{"formula": "MFM capacitor at V = 0 (film: Pca21 Hf0.5Zr0.5O2 (001), both electrodes: Mo (110))", "case": "8 cation planes thick, ordered alloy, bcc Mo strained to fit the film, abrupt single-domain model, polarization counted from cubic fluorite, with 1 O added for each outermost cation at its top interface, polarized away from the top interface", "xc": "r²SCAN+rVV10", "remark": "not checked against measurements", "out-of-plane zero-field polarization of the structure at the film center, relative to cubic fluorite [μC/cm²]": 50.4, "D-field in the middle of the film [μC/cm²]": 48.9, "through-thickness strain in the middle of the film relative to bulk strained to the same in-plane lattice [%]": 0.1, "mean out-of-plane polar cation–anion off-centring in the bulk material [Å]": 0.29}
{"formula": "Hf0.5Zr0.5O2(001) thin-film capacitor (polar Pca2_1 phase) with NbN(001) electrodes at zero bias (short circuit)", "case": "8 cation monolayers, chemically ordered, rocksalt NbN epitaxially strained to the ferroelectric, atomically sharp interfaces, monodomain, P referenced to the Fm-3m fluorite phase", "xc": "r²SCAN+rVV10", "remark": "not checked against measurements; the electrode is strained by up to 6.6%; the film became distorted at an interface", "out-of-plane zero-field polarization of the structure at the film center, relative to cubic fluorite [μC/cm²]": 43.0, "D-field in the middle of the film [μC/cm²]": 40.9, "through-thickness strain in the middle of the film relative to bulk strained to the same in-plane lattice [%]": 0.3}
{"formula": "a shorted capacitor of wurtzite Al0.67Sc0.33N (0001) between Pt(111) electrodes", "case": "8 cation planes thick, ordered alloy with zigzag chains of the rarer cation, fcc Pt strained to fit the film, abrupt single-domain model, with 1/3 N removed for each outermost cation at its top interface, polarized away from the top interface", "xc": "r²SCAN+rVV10", "remark": "not checked against measurements", "out-of-plane polarization Pz of the film's central structure, evaluated at zero field with the nonpolar layered hexagonal phase as the reference [μC/cm²]": 109.7, "D-field in the middle of the film [μC/cm²]": 111.4, "through-thickness strain in the middle of the film relative to bulk strained to the same in-plane lattice [%]": 0.5, "mean out-of-plane polar cation–anion off-centring in the bulk material [Å]": 0.50}
{"formula": "a shorted capacitor of wurtzite AlN (0001) between NiSi2(110) electrodes", "case": "8 cation planes thick, fluorite-type NiSi2 strained to fit the film, abrupt single-domain model", "xc": "r²SCAN+rVV10", "remark": "not checked against measurements; an electrode reconstructed", "out-of-plane polarization Pz of the film's central structure, evaluated at zero field with the nonpolar layered hexagonal phase as the reference [μC/cm²]": 137.1, "D-field in the middle of the film [μC/cm²]": 138.7, "through-thickness strain in the middle of the film relative to bulk strained to the same in-plane lattice [%]": 0.3}
{"formula": "capacitor at V = 0 (film: wurtzite Al0.67Sc0.33N (0001), both electrodes: TiN (111) with Ti termination)", "case": "8 cation planes thick, ordered alloy with zigzag chains of the rarer cation, rock-salt TiN strained to fit the film, single domain, with 1/3 N added for each outermost cation at its top interface, polarized away from the top interface", "xc": "r²SCAN+rVV10", "remark": "not checked against measurements; the electrode is strained by up to 5.6%; an interface reacted; carriers spilled into the film in r2SCAN+rVV10, so barriers and fields reflect a pinned band edge, not the interface", "out-of-plane polarization Pz of the film's central structure, evaluated at zero field with the nonpolar layered hexagonal phase as the reference [μC/cm²]": 116.9, "D-field in the middle of the film [μC/cm²]": 123.2}
{"formula": "capacitor at V = 0 (film: wurtzite Al0.67Sc0.33N (0001), both electrodes: ZrN (111) with Zr termination)", "case": "monodomain ordered-alloy ferroelectric (zigzag minority-cation chains) 8 cation layers thick, B1 ZrN constrained to its in-plane lattice, abrupt interfaces", "xc": "r²SCAN+rVV10", "remark": "not checked against measurements", "out-of-plane polarization Pz of the film's central structure, evaluated at zero field with the nonpolar layered hexagonal phase as the reference [μC/cm²]": 104.0, "D-field in the middle of the film [μC/cm²]": 102.7, "through-thickness strain in the middle of the film relative to bulk strained to the same in-plane lattice [%]": -0.2, "mean out-of-plane polar cation–anion off-centring in the bulk material [Å]": 0.50}
{"formula": "a shorted capacitor of polar (Pca21) Hf0.5Zr0.5O2 (001) between Pt(111) electrodes", "case": "8 cation planes thick, ordered alloy, fcc Pt strained to fit the film, abrupt single-domain model, polarization counted from cubic fluorite", "xc": "r²SCAN+rVV10", "remark": "not checked against measurements; the electrode is strained by up to 5.7%; an electrode reconstructed", "out-of-plane zero-field polarization of the structure at the film center, relative to cubic fluorite [μC/cm²]": 58.5, "D-field in the middle of the film [μC/cm²]": 58.8, "through-thickness strain in the middle of the film relative to bulk strained to the same in-plane lattice [%]": -0.3}
{"formula": "a shorted capacitor of tetragonal (P4mm) PbTiO3 (001) between Pt(001) electrodes", "case": "25 cation planes thick, ending in TiO2, fcc Pt strained to fit the film, abrupt single-domain model", "xc": "r²SCAN+rVV10", "remark": "not checked against measurements", "out-of-plane zero-field polarization of the structure at the film center [μC/cm²]": 89.0, "D-field in the middle of the film [μC/cm²]": 88.5, "through-thickness strain in the middle of the film relative to bulk strained to the same in-plane lattice [%]": -0.3, "mean out-of-plane polar cation–anion off-centring in the bulk material [Å]": 0.41}
{"formula": "wurtzite AlN(0001) thin-film capacitor with its top and bottom Pt(111) electrodes shorted together", "case": "12-cation-layer film, fcc Pt electrodes strained to the film's lattice, monodomain, sharp interfaces", "xc": "r²SCAN+rVV10", "remark": "not checked against measurements; an electrode reconstructed", "out-of-plane polarization Pz of the film's central structure, evaluated at zero field with the nonpolar layered hexagonal phase as the reference [μC/cm²]": 135.1, "D-field in the middle of the film [μC/cm²]": 135.0, "through-thickness strain in the middle of the film relative to bulk strained to the same in-plane lattice [%]": 0.0}
{"formula": "capacitor at V = 0 (film: wurtzite Al0.67Sc0.33N (0001), both electrodes: RuAl (001) with Al termination)", "case": "8 cation monolayers, alloy ordered with zigzag chains of the minor cation, misfit taken up by straining the CsCl-type RuAl, atomically abrupt interfaces, no domain walls", "xc": "r²SCAN+rVV10", "remark": "not checked against measurements; the electrode is strained by up to 5.5%", "out-of-plane polarization Pz of the film's central structure, evaluated at zero field with the nonpolar layered hexagonal phase as the reference [μC/cm²]": 106.6, "D-field in the middle of the film [μC/cm²]": 106.7, "through-thickness strain in the middle of the film relative to bulk strained to the same in-plane lattice [%]": 0.1}
{"formula": "a shorted capacitor of tetragonal (P4mm) PbTiO3 (001) between SrO-ended SrRuO3(001) electrodes", "case": "17 cation planes thick, ending in TiO2, at -3% biaxial strain, cubic perovskite SrRuO3 strained to fit the film, abrupt single-domain model", "xc": "r²SCAN+rVV10", "remark": "not checked against measurements; carriers spilled into the film in r2SCAN+rVV10, so barriers and fields reflect a pinned band edge, not the interface", "out-of-plane zero-field polarization of the structure at the film center [μC/cm²]": 93.2}
{"formula": "a shorted capacitor of tetragonal (P4mm) BaTiO3 (001) between SrO-ended SrRuO3(001) electrodes", "case": "17 cation planes thick, ending in TiO2, at -0.6% biaxial strain, cubic perovskite SrRuO3 strained to fit the film, abrupt single-domain model", "xc": "r²SCAN+rVV10", "remark": "not checked against measurements", "out-of-plane zero-field polarization of the structure at the film center [μC/cm²]": 25.9, "through-thickness strain in the middle of the film relative to bulk strained to the same in-plane lattice [%]": -1.1, "mean out-of-plane polar cation–anion off-centring in the bulk material [Å]": 0.15}